{"compound": "La2YNi intermetallic", "space_group": "P4mm, No. 99", "system": "(110) surface, 4.9 Å thick", "method": "SOGGA", "remark": "doubtful", "density of states N(E) averaged over approximately EF ± 0.2 eV [states/eV per atom]": 1.178}
{"compound": "titanium dichloride", "space_group": "Fmm2, No. 42", "system": "2D sheet, number of layers: 2", "method": "MS1", "ionization potential [eV]": 4.19}